crystal	symmetry	system	theory	remark	result
Cs<sub>2</sub>PbPdCl<sub>6</sub>	Fm-3m	neutral antisite Pb on the Pd sublattice, 40-atom host supercell, chemical potentials taken from the elemental phases	HSE06	doubtful: it includes the strain energy of another functional's geometry	energy of formation -1.90 eV
MgPt2In	-	(100) film, about 8 Å thick ({110} on the underlying tetragonal axes), with Sn for the outermost In	optB86b-vdW	doubtful	density of states within about 0.2 eV of the Fermi energy 0.345 states/eV per atom